First-principles data

At the r²SCAN+rVV10 level, Na2AgBiBr6 (space group R3, #146) shows a density of 4.69 g/cm³, an energy relative to the most stable decomposition products of 11 meV atom⁻¹ and a cohesive energy of 2.81 eV/atom.
At the r²SCAN+rVV10 level, HgScGaI6 (space group P312, #149) shows a conduction-band effective mass of 0.75 m₀.
According to r²SCAN+rVV10, Ni2SbTe2 (space group P6_3/mmc, #194) has a net spin moment of 0.00 μB/atom.
According to r²SCAN+rVV10, Yb3SiO (space group Pnma) has a density of 9.49 g/cm³, an energy relative to the most stable decomposition products of -15 meV atom⁻¹, a cohesive energy of 4.57 eV/atom and an electronic DOS g(E_F) of 0.39 per eV per atom.
At the r²SCAN level, MgIn2Se4 (space group P-42m, #111) shows an atomic volume of 28.7 Å3/atom.
At the r²SCAN level, ordered Ga0.2Al0.8SbO4 (space group I4_1md, #109) shows a net spin moment of 0.00 μB/atom.
According to r²SCAN, NaIrS2 (space group P-3m1, #164) has a density of 6.46 g/cm³, an energy relative to the most stable decomposition products of -68 meV atom⁻¹ and a cohesive energy of 4.39 eV/atom.
According to GGA-PBE, BaSi3 (space group P6_3/mmc, #194) has a density of 3.94 g/cm³, an energy relative to the most stable decomposition products of 59 meV atom⁻¹, a cohesive energy of 4.11 eV/atom and an electronic DOS g(E_F) of 0.37 per eV per atom.
At the r²SCAN level, PaGe (space group Fm-3m) shows a ρ(300 K) for 8 nm × 8 nm wire from r2SCAN of 25.5 μΩ-cm.
According to r²SCAN, CsAgH2 (space group P4/mmm, #123) has an ion-clamped dielectric constant (r²SCAN) of 3.68.
At the r²SCAN level, BaPb2P2 (space group R-3m) shows an atomic volume of 31.3 Å3/atom.
At the HSE level, Ba2AlNbO6 (space group Fm-3m, #225) shows a calculated E_g (direct) of 4.49 eV.
At the r²SCAN level, BaAu2O4 (space group I4_1/a, #88) shows a high-frequency dielectric constant of 5.84, a min. optical phonon freq. (Γ point) of 88 cm^-1 and a highest Γ-point phonon frequency including LO–TO splitting of 669 cm^-1.
According to r²SCAN, Sr2Ca3Ge3 (space group I4cm, #108) has a square root of the Fermi-surface average of v_F² of 1.70 10⁵ m/s.
According to r²SCAN+rVV10, Cs3LaI4Br2 (space group P4_2/m, #84) has a formation enthalpy of -1.92 eV/atom.
According to rev-vdW-DF2, Sb2SeI (space group P-3m1, #164) has a calculated energy band gap of 0.00 eV.